* CuGePS(11-20) slab (R3m, No. 160), film 9.3 angstroms in thickness: r2SCAN+rVV10+SOC conduction band minimum below the vacuum level 4.83 eV
* B1 InN, neutral F in an interstitial position, cell size N_atoms = 32: N12 theoretical energy gap between occupied and unoccupied states 0.000 eV
* Hf2NiCu3Al2 (P3m1), (11-20) surface, 10.4 Å film: r2SCAN surface formation energy 2.11 J m⁻²
* ordered CoGa0.5Al0.5, (110)-oriented film, thickness of about 8 Å, with substitution of the outermost Al by Mn: PBEsol vacuum work function 4.89 eV
* NbAu6Zn (P4/mmm, No. 123): r2SCAN mean density of states in a window of roughly ±0.4 eV centred on EF 0.767 states/eV per atom
* In2Al2S3Se, two-dimensional (2D) nanosheet: PBEsol CBM effective mass 0.82 m_e
* ZrIrNiAl (F-43m, No. 216): PET-OMat-S (machine-learned potential) (remark: without LO-TO splitting) top zone-centre optical mode 266 1/cm
* TaW3S6Se2 (Pmm2, No. 25), Br dopant on a Se site, site fraction 1/4: OFR2 mean density of states in a window of roughly ±0.4 eV centred on EF 0.165 states/eV per atom
* Ni4GeSi (P4mm), neutral Si vacancy, 24-atom cell, from the pure elements: PBEsol E_form 3.42 eV
* Pd2InSb (P-6m2, No. 187), Bi dopant on a Sb site, site fraction 1/8: HSE06 mean density of states in a window of roughly ±0.4 eV centred on EF 0.403 states/eV per atom
* Rb2KMnF6 (I4/m, No. 87), neutral F monovacancy (6-fold site), 30-atom supercell, elemental reference states: PBEsol E_form 4.37 eV
* LiRhZn (Pm, No. 6): HSE12+SOC theoretical E_gap 0.00 eV
* Zr5S2 (P-1, No. 2), neutral Zr monovacancy (3-fold site), cell size N_atoms = 28: HSE06 mean density of states in a window of roughly ±0.4 eV centred on EF 0.550 states/eV per atom
* InBi2Te4 (R-3m, No. 166): HSE06+D3(BJ) mean density of states in a window of roughly ±0.4 eV centred on EF 0.308 states/eV per atom
* CsAgCl3 (I4/mmm, No. 139): vdW-DF2 mean density of states in a window of roughly ±0.4 eV centred on EF 0.280 states/eV per atom
* MgHg2Te3(010) slab (Cc, No. 9), film 6.9 angstroms in thickness: r2SCAN+D3(BJ) conduction band minimum below the vacuum level 3.69 eV
* InGa2AlO6 (R-3, No. 148), neutral native O interstitial, cell size N_atoms = 40: DD-r2SCANH (remark: doubtful: the cells may differ in a second way, such as a distortion that only some of them made, so their differences needn't come from the stated change) theoretical largest eigenvalue gap in the neighborhood of the Fermi level 5.458 eV, theoretical energy gap between occupied and unoccupied states 5.458 eV
* HfWMo2Si8 (Cmmm, No. 65), neutral Si monovacancy (next to 4 Mo, 5 Si and 1 W), cell size N_atoms = 24: BLYP mean density of states in a window of roughly ±0.4 eV centred on EF 0.434 states/eV per atom
* TiSi(010) slab (Cmcm, No. 63), film 9.3 angstroms in thickness: HSE06 vacuum work function 3.49 eV
* Pb3Se2Te (P-3m1): SevenNet-0 (machine-learned potential) cell volume per atom 31.9 Å^3/atom
* Sc6TaO12 (R-3): HSE06 mean density of states in a window of roughly ±0.4 eV centred on EF 0.451 states/eV per atom
* La3GeN(100) slab (P4/mbm, No. 127), film 7.0 angstroms in thickness: HSE06 mean density of states in a window of roughly ±0.2 eV centred on EF 1.011 states/eV per atom
* SrAgCu (P-6m2), (11-20) surface, 13.4 Å film: PBEsol mean density of states in a window of roughly ±0.2 eV centred on EF 0.355 states/eV per atom
* MnPd5As (P4/mmm), Si substituting for As, 1 in 4: HSE06 substitutional energy -0.55 eV
* NiPdGe (P-62m, No. 189): optB86b-vdW mean density of states in a window of roughly ±0.4 eV centred on EF 0.447 states/eV per atom
* CaMgRuH6 (F-43m, No. 216): B3PW91 theoretical largest eigenvalue gap in the neighborhood of the Fermi level 4.457 eV, theoretical energy gap between occupied and unoccupied states 4.457 eV
* SnGe3S2Se2 (R3m), neutral Sn-on-Ge antisite (site 3 of 3), 32-atom cell: PBEsol theoretical energy gap between occupied and unoccupied states 0.092 eV
* Y2CI2 (P-3m1, No. 164), two-dimensional (2D) nanosheet, layer count 1: rVV10 CBM effective mass 0.33 m_e
* Sr5Ga2(001) slab (C2/c, No. 15), film 8.1 angstroms in thickness: r2SCAN+SOC vacuum work function 2.69 eV
* La8CuSn2 (P-1, No. 2): r2SCAN mean density of states in a window of roughly ±0.4 eV centred on EF 1.057 states/eV per atom
* BeZn4Se3Te2(100) slab (Imm2, No. 44), film 8.1 angstroms in thickness: HSE06 conduction band minimum below the vacuum level 3.23 eV
* TiGeTe4 (Cmc21), sheet, 1 layer: rVV10 energy of cleavage 0.47 J m⁻²